Relaxed structures from a DFT study of these cases:
- a layer of atomic F on the ferromagnetic Co(0001) surface; 10.5 F atoms/nm²
- subsurface interstitial F under the ferromagnetic Co(0001) surface

They can include metastable forms, forms that only their symmetry keeps from distorting, and reference structures, such as a clean host or a free molecule. Many lattices were held, and may come from another functional. Learned potentials proposed many of the starting structures, and made any amorphous part.

A slab (54 Co and 5 F atoms, net moment 88.8 μB), relaxed in rev-vdW-DF2 with the first 18 atoms held:
59
Lattice="7.4199 0 0 -3.7099 6.4258 0 0 0 23.5" pbc="T T F"
Co 0 1.428 5.5
Co 2.473 1.428 5.5
Co 4.947 1.428 5.5
Co -1.237 3.57 5.5
Co 1.237 3.57 5.5
Co 3.71 3.57 5.5
Co -2.473 5.712 5.5
Co 0 5.712 5.5
Co 2.473 5.712 5.5
Co 1.237 0.714 7.497
Co 3.71 0.714 7.497
Co 6.183 0.714 7.497
Co 0 2.856 7.497
Co 2.473 2.856 7.497
Co 4.947 2.856 7.497
Co -1.237 4.998 7.497
Co 1.237 4.998 7.497
Co 3.71 4.998 7.497
Co 0 1.43 9.518
Co 2.476 1.43 9.522
Co 4.944 1.429 9.522
Co -1.239 3.569 9.521
Co 1.239 3.569 9.52
Co 3.711 3.567 9.522
Co -2.472 5.711 9.518
Co 0 5.714 9.52
Co 2.472 5.711 9.518
Co 1.238 0.716 11.493
Co 3.707 0.711 11.514
Co 6.181 0.715 11.493
Co 0 2.864 11.502
Co 2.472 2.86 11.513
Co 4.951 2.855 11.514
Co -1.23 4.994 11.502
Co 1.23 4.995 11.502
Co 3.711 4.996 11.493
Co 0.003 1.436 13.478
Co 2.476 1.438 13.537
Co 4.938 1.425 13.537
Co -1.231 3.565 13.54
Co 1.238 3.578 13.541
Co 3.717 3.563 13.538
Co -2.468 5.705 13.479
Co -0.007 5.709 13.54
Co 2.465 5.71 13.478
Co 1.211 0.712 15.408
Co 6.199 0.693 15.408
Co 3.721 5.022 15.408
Co 3.696 0.701 15.549
Co 0.031 2.818 15.538
Co 4.966 2.851 15.549
Co -1.286 4.991 15.538
Co 1.255 5.044 15.537
Co 2.468 2.876 15.552
F 0 4.285 16.941
F 2.178 0.016 16.96
F 6.319 1.879 16.96
F 3.712 2.142 16.964
F 2.634 4.529 16.96

A slab (54 Co and 5 F atoms, net moment 88.9 μB), relaxed in rev-vdW-DF2 with the first 18 atoms held:
59
Lattice="7.4199 0 0 -3.7099 6.4258 0 0 0 23.5" pbc="T T F"
Co 0 1.428 5.5
Co 2.473 1.428 5.5
Co 4.947 1.428 5.5
Co -1.237 3.57 5.5
Co 1.237 3.57 5.5
Co 3.71 3.57 5.5
Co -2.473 5.712 5.5
Co 0 5.712 5.5
Co 2.473 5.712 5.5
Co 1.237 0.714 7.497
Co 3.71 0.714 7.497
Co 6.183 0.714 7.497
Co 0 2.856 7.497
Co 2.473 2.856 7.497
Co 4.947 2.856 7.497
Co -1.237 4.998 7.497
Co 1.237 4.998 7.497
Co 3.71 4.998 7.497
Co 0.001 1.429 9.518
Co 2.477 1.428 9.522
Co 4.945 1.427 9.521
Co -1.235 3.571 9.518
Co 1.239 3.571 9.523
Co 3.708 3.567 9.519
Co -2.471 5.713 9.522
Co 0.002 5.715 9.522
Co 2.47 5.711 9.519
Co 1.239 0.717 11.5
Co 3.706 0.712 11.517
Co 6.188 0.716 11.495
Co 0.004 2.858 11.503
Co 2.466 2.85 11.514
Co 4.951 2.859 11.495
Co -1.233 4.998 11.5
Co 1.228 4.994 11.514
Co 3.712 4.999 11.488
Co 0.016 1.431 13.507
Co 4.946 1.428 13.508
Co -1.225 3.582 13.506
Co 3.702 3.571 13.49
Co -2.462 5.719 13.481
Co 2.47 5.704 13.491
Co 2.479 1.426 13.568
Co 1.233 3.568 13.552
Co 0 5.718 13.569
Co 6.195 0.72 15.401
Co 4.956 2.863 15.401
Co 3.696 4.99 15.396
Co 1.229 0.696 15.515
Co -0.036 2.836 15.543
Co -1.257 5.001 15.515
Co 3.764 0.745 15.584
Co 2.501 2.88 15.56
Co 1.272 5.011 15.561
F -2.645 5.614 16.941
F 5.198 0.04 16.973
F 1.217 2.06 16.963
F 3.87 2.341 16.973
F -0.081 4.307 16.963

A slab (54 Co and 5 F atoms, net moment 89.2 μB), relaxed in rev-vdW-DF2 with the first 18 atoms held:
59
Lattice="7.4199 0 0 -3.7099 6.4258 0 0 0 23.5" pbc="T T F"
Co 0 1.428 5.5
Co 2.473 1.428 5.5
Co 4.947 1.428 5.5
Co -1.237 3.57 5.5
Co 1.237 3.57 5.5
Co 3.71 3.57 5.5
Co -2.473 5.712 5.5
Co 0 5.712 5.5
Co 2.473 5.712 5.5
Co 1.237 0.714 7.497
Co 3.71 0.714 7.497
Co 6.183 0.714 7.497
Co 0 2.856 7.497
Co 2.473 2.856 7.497
Co 4.947 2.856 7.497
Co -1.237 4.998 7.497
Co 1.237 4.998 7.497
Co 3.71 4.998 7.497
Co 0.001 1.425 9.524
Co 2.473 1.425 9.524
Co 4.946 1.425 9.524
Co -1.237 3.57 9.518
Co 1.236 3.57 9.517
Co 3.71 3.57 9.517
Co -2.472 5.713 9.523
Co -0.001 5.713 9.524
Co 2.473 5.712 9.518
Co 1.238 0.713 11.514
Co 3.709 0.714 11.514
Co 6.184 0.718 11.504
Co 2.474 2.848 11.492
Co -0.001 2.852 11.494
Co 4.948 2.852 11.494
Co -1.237 5.001 11.504
Co 1.234 5.003 11.497
Co 3.713 5.003 11.497
Co 0.006 1.416 13.541
Co 4.942 1.417 13.541
Co -1.236 3.573 13.504
Co 1.24 3.567 13.489
Co 3.708 3.567 13.488
Co -2.465 5.714 13.546
Co -0.007 5.714 13.547
Co 2.474 5.72 13.517
Co 2.474 1.415 13.565
Co 0.006 2.889 15.424
Co 2.475 2.916 15.449
Co 4.942 2.89 15.424
Co 1.277 4.961 15.448
Co 3.671 4.962 15.448
Co 6.185 0.695 15.527
Co -1.235 4.92 15.543
Co 1.234 0.703 15.61
Co 3.715 0.702 15.608
F -0.02 1.607 16.917
F 2.473 1.646 16.943
F 4.967 1.606 16.917
F -2.606 5.49 16.96
F 0.135 5.492 16.961

A slab (54 Co and 5 F atoms, net moment 89.1 μB), relaxed in rev-vdW-DF2 with the first 18 atoms held:
59
Lattice="7.4199 0 0 -3.7099 6.4258 0 0 0 23.5" pbc="T T F"
Co 0 1.428 5.5
Co 2.473 1.428 5.5
Co 4.947 1.428 5.5
Co -1.237 3.57 5.5
Co 1.237 3.57 5.5
Co 3.71 3.57 5.5
Co -2.473 5.712 5.5
Co 0 5.712 5.5
Co 2.473 5.712 5.5
Co 1.237 0.714 7.497
Co 3.71 0.714 7.497
Co 6.183 0.714 7.497
Co 0 2.856 7.497
Co 2.473 2.856 7.497
Co 4.947 2.856 7.497
Co -1.237 4.998 7.497
Co 1.237 4.998 7.497
Co 3.71 4.998 7.497
Co -0.001 1.426 9.524
Co 2.473 1.428 9.525
Co 4.945 1.428 9.52
Co -1.238 3.571 9.516
Co 1.237 3.571 9.518
Co 3.708 3.571 9.523
Co -2.475 5.714 9.523
Co 0 5.714 9.52
Co 2.473 5.713 9.522
Co 1.236 0.716 11.511
Co 3.705 0.719 11.506
Co 6.184 0.716 11.507
Co 0.001 2.853 11.493
Co 2.473 2.853 11.503
Co 4.943 2.856 11.495
Co -1.24 5.001 11.493
Co 1.238 4.997 11.501
Co 3.71 4.999 11.505
Co 0.001 1.422 13.529
Co 4.942 1.423 13.53
Co -1.24 3.569 13.49
Co 1.239 3.562 13.506
Co 3.701 3.57 13.526
Co -2.477 5.722 13.54
Co -0.004 5.716 13.511
Co 2.481 5.713 13.533
Co 2.467 1.425 13.552
Co -0.028 2.903 15.446
Co 4.969 2.857 15.436
Co -1.198 4.96 15.445
Co 1.217 4.983 15.442
Co 3.756 0.687 15.52
Co 6.134 0.712 15.527
Co 2.439 2.89 15.523
Co 3.696 5.004 15.521
Co 1.209 0.719 15.591
F 2.537 1.431 16.92
F 3.8 3.53 16.904
F -2.325 5.614 16.919
F -0.173 1.633 16.956
F 1.254 6.24 16.997

A slab (54 Co and 5 F atoms, net moment 89.4 μB), relaxed in rev-vdW-DF2 with the first 18 atoms held:
59
Lattice="7.4199 0 0 -3.7099 6.4258 0 0 0 23.5" pbc="T T F"
Co 0 1.428 5.5
Co 2.473 1.428 5.5
Co 4.947 1.428 5.5
Co -1.237 3.57 5.5
Co 1.237 3.57 5.5
Co 3.71 3.57 5.5
Co -2.473 5.712 5.5
Co 0 5.712 5.5
Co 2.473 5.712 5.5
Co 1.237 0.714 7.497
Co 3.71 0.714 7.497
Co 6.183 0.714 7.497
Co 0 2.856 7.497
Co 2.473 2.856 7.497
Co 4.947 2.856 7.497
Co -1.237 4.998 7.497
Co 1.237 4.998 7.497
Co 3.71 4.998 7.497
Co 0.004 1.429 9.543
Co 2.473 1.431 9.546
Co 4.945 1.402 9.494
Co -1.227 3.565 9.516
Co 1.24 3.565 9.543
Co 3.703 3.564 9.516
Co -2.47 5.724 9.515
Co 0.014 5.722 9.507
Co 2.45 5.724 9.491
Co 4.956 2.681 11.395
Co -1.11 5.072 11.421
Co 3.567 5.095 11.385
Co 0.013 2.854 11.549
Co 1.244 0.733 11.556
Co 3.704 0.715 11.588
Co 6.182 0.717 11.577
Co 2.472 2.852 11.567
Co 1.232 4.992 11.566
F 4.877 4.246 12.625
Co -0.002 1.428 13.583
Co 2.491 1.431 13.648
Co 1.246 3.57 13.584
Co 0.013 5.717 13.599
Co 2.478 5.706 13.596
Co 4.943 1.428 13.658
Co -1.092 3.492 13.771
Co -2.456 5.882 13.76
Co 3.557 3.476 13.921
Co 1.249 4.984 15.549
Co 1.21 0.746 15.62
Co 6.197 0.694 15.554
Co 0.019 2.835 15.616
Co -1.211 5.013 15.618
Co 3.713 0.665 15.676
Co 3.71 5.05 15.676
Co 5.014 2.846 15.797
Co 2.404 2.877 15.8
F 3.694 2.096 17.135
F -2.422 4.478 17.138
F 1.425 6.275 17.08
F 1 2.044 17.184

A slab (54 Co and 5 F atoms, net moment 89.7 μB), relaxed in rev-vdW-DF2 with the first 18 atoms held:
59
Lattice="7.4199 0 0 -3.7099 6.4258 0 0 0 23.5" pbc="T T F"
Co 0 1.428 5.5
Co 2.473 1.428 5.5
Co 4.947 1.428 5.5
Co -1.237 3.57 5.5
Co 1.237 3.57 5.5
Co 3.71 3.57 5.5
Co -2.473 5.712 5.5
Co 0 5.712 5.5
Co 2.473 5.712 5.5
Co 1.237 0.714 7.497
Co 3.71 0.714 7.497
Co 6.183 0.714 7.497
Co 0 2.856 7.497
Co 2.473 2.856 7.497
Co 4.947 2.856 7.497
Co -1.237 4.998 7.497
Co 1.237 4.998 7.497
Co 3.71 4.998 7.497
Co 0.003 1.405 9.511
Co 2.47 1.407 9.516
Co 4.944 1.427 9.546
Co -1.255 3.585 9.509
Co 1.237 3.571 9.499
Co 3.726 3.583 9.513
Co -2.473 5.715 9.548
Co -0.021 5.722 9.516
Co 2.491 5.722 9.512
Co -0.147 2.772 11.399
Co 2.621 2.773 11.41
Co 1.238 5.165 11.408
Co 1.239 0.698 11.575
Co 3.698 0.708 11.591
Co 6.2 0.712 11.576
Co 4.952 2.873 11.569
Co -1.251 5.007 11.569
Co 3.728 5.008 11.562
F 1.225 3.561 12.46
Co 4.955 1.441 13.584
Co 3.745 3.545 13.62
Co -2.469 5.726 13.588
Co 2.463 5.748 13.618
Co -0.002 1.442 13.689
Co 2.49 1.42 13.681
Co -1.224 3.556 13.658
Co 0.011 5.716 13.657
Co 1.358 3.582 14.345
Co 3.591 4.95 15.523
Co 3.723 0.714 15.554
Co 6.136 0.732 15.568
Co 4.929 2.845 15.597
Co -1.238 4.96 15.583
Co 1.219 0.745 15.662
Co -0.129 2.83 15.891
Co 1.158 5.13 15.907
Co 2.559 2.764 16.088
F -2.554 5.602 16.976
F 5.027 0.162 17.218
F 1.057 2.068 17.317
F 4.047 2.878 17.352

A slab (54 Co and 5 F atoms, net moment 89.4 μB), relaxed in rev-vdW-DF2 with the first 18 atoms held:
59
Lattice="7.4199 0 0 -3.7099 6.4258 0 0 0 23.5" pbc="T T F"
Co 0 1.428 5.5
Co 2.473 1.428 5.5
Co 4.947 1.428 5.5
Co -1.237 3.57 5.5
Co 1.237 3.57 5.5
Co 3.71 3.57 5.5
Co -2.473 5.712 5.5
Co 0 5.712 5.5
Co 2.473 5.712 5.5
Co 1.237 0.714 7.497
Co 3.71 0.714 7.497
Co 6.183 0.714 7.497
Co 0 2.856 7.497
Co 2.473 2.856 7.497
Co 4.947 2.856 7.497
Co -1.237 4.998 7.497
Co 1.237 4.998 7.497
Co 3.71 4.998 7.497
Co 1.234 3.568 9.213
Co -0.005 1.415 9.574
Co 2.485 1.418 9.574
Co 4.949 1.426 9.578
Co -1.246 3.567 9.571
Co 3.723 3.563 9.572
Co -2.472 5.713 9.588
Co -0.001 5.722 9.572
Co 2.479 5.723 9.572
F 1.278 3.56 11.055
Co 1.242 0.688 11.626
Co 3.699 0.705 11.589
Co 6.2 0.707 11.588
Co 4.952 2.874 11.583
Co -1.253 5.008 11.611
Co 3.737 5.006 11.615
Co -0.214 2.729 11.822
Co 1.226 5.255 11.839
Co 2.708 2.705 11.891
Co 0.022 1.408 13.739
Co 4.942 1.437 13.689
Co -1.251 3.611 13.708
Co -2.46 5.729 13.702
Co 2.518 5.724 13.716
Co 2.467 1.404 13.823
Co 1.243 3.575 13.764
Co 3.737 3.61 13.754
Co -0.031 5.738 13.752
Co 6.176 0.713 15.633
Co 4.978 2.856 15.643
Co 1.245 5.018 15.649
Co -0.029 2.876 15.665
Co -1.227 4.987 15.691
Co 3.709 5.012 15.669
Co 1.215 0.717 15.782
Co 3.751 0.714 15.797
Co 2.475 2.907 15.788
F 1.077 2.209 17.194
F 3.829 2.282 17.178
F -2.483 5.588 17.179
F 1.397 6.311 17.185

A slab (54 Co and 5 F atoms, net moment 89.4 μB), relaxed in rev-vdW-DF2 with the first 18 atoms held:
59
Lattice="7.4199 0 0 -3.7099 6.4258 0 0 0 23.5" pbc="T T F"
Co 0 1.428 5.5
Co 2.473 1.428 5.5
Co 4.947 1.428 5.5
Co -1.237 3.57 5.5
Co 1.237 3.57 5.5
Co 3.71 3.57 5.5
Co -2.473 5.712 5.5
Co 0 5.712 5.5
Co 2.473 5.712 5.5
Co 1.237 0.714 7.497
Co 3.71 0.714 7.497
Co 6.183 0.714 7.497
Co 0 2.856 7.497
Co 2.473 2.856 7.497
Co 4.947 2.856 7.497
Co -1.237 4.998 7.497
Co 1.237 4.998 7.497
Co 3.71 4.998 7.497
Co -0.004 1.435 9.519
Co 2.477 1.424 9.51
Co 4.947 1.432 9.525
Co -1.237 3.569 9.523
Co 1.228 3.569 9.516
Co 3.71 3.575 9.519
Co -2.478 5.71 9.521
Co -0.003 5.71 9.524
Co 2.472 5.713 9.513
Co 2.48 2.905 11.45
Co 1.196 0.686 11.458
Co 3.741 0.698 11.483
Co 6.195 0.711 11.494
Co -0.035 2.872 11.537
Co 4.942 2.865 11.527
Co -1.249 4.997 11.523
Co 1.246 4.99 11.494
Co 3.722 4.993 11.534
F 2.006 1.704 13.106
Co 0.021 5.643 13.448
Co 5.019 1.437 13.463
Co 2.474 5.721 13.52
Co -1.242 3.573 13.583
Co 1.257 3.607 13.608
Co 3.724 3.596 13.598
Co -2.466 5.691 13.595
Co -0.04 1.38 13.668
Co 3.106 1.024 14.723
Co 6.059 0.71 15.541
Co 4.851 2.828 15.518
Co -0.058 2.898 15.527
Co 3.633 5.034 15.496
Co 1.153 5.07 15.456
Co -1.242 5.088 15.587
Co 1.079 0.749 15.871
Co 2.378 3.048 15.922
Co 3.901 0.5 16.678
F -2.623 5.507 17.096
F 0.954 2.292 17.204
F 3.825 2.535 17.279
F 5.671 0.511 17.473

A slab (54 Co and 5 F atoms, net moment 89.5 μB), relaxed in rev-vdW-DF2 with the first 18 atoms held:
59
Lattice="7.4199 0 0 -3.7099 6.4258 0 0 0 23.5" pbc="T T F"
Co 0 1.428 5.5
Co 2.473 1.428 5.5
Co 4.947 1.428 5.5
Co -1.237 3.57 5.5
Co 1.237 3.57 5.5
Co 3.71 3.57 5.5
Co -2.473 5.712 5.5
Co 0 5.712 5.5
Co 2.473 5.712 5.5
Co 1.237 0.714 7.497
Co 3.71 0.714 7.497
Co 6.183 0.714 7.497
Co 0 2.856 7.497
Co 2.473 2.856 7.497
Co 4.947 2.856 7.497
Co -1.237 4.998 7.497
Co 1.237 4.998 7.497
Co 3.71 4.998 7.497
Co 0.021 1.442 9.493
Co 2.451 1.443 9.493
Co 4.946 1.438 9.513
Co -1.243 3.57 9.544
Co 1.237 3.558 9.513
Co 3.715 3.569 9.547
Co -2.474 5.707 9.541
Co -0.009 5.703 9.513
Co 2.482 5.703 9.514
Co 3.563 0.778 11.385
Co 6.329 0.775 11.384
Co 1.236 4.876 11.434
Co 1.236 0.717 11.568
Co -0.003 2.862 11.566
Co 2.474 2.862 11.572
Co 4.947 2.852 11.568
Co -1.241 4.985 11.555
Co 3.716 4.986 11.558
F 4.944 0.135 12.677
Co -0.011 1.425 13.599
Co 2.486 1.418 13.616
Co -1.235 3.564 13.601
Co 1.231 3.564 13.587
Co 3.713 3.56 13.613
Co -2.468 5.711 13.574
Co -0.133 5.626 13.793
Co 2.61 5.626 13.792
Co 4.963 1.625 14.022
Co 1.241 0.718 15.519
Co 2.46 2.872 15.544
Co 0.001 2.858 15.565
Co -1.275 4.979 15.624
Co 1.234 4.954 15.649
Co 3.765 4.991 15.614
Co 3.64 0.673 15.836
Co 6.219 0.671 15.803
Co 4.934 2.919 15.875
F 0.185 1.498 17.095
F 3.479 2.21 17.167
F -2.44 4.523 17.218
F 1.255 6.247 17.194
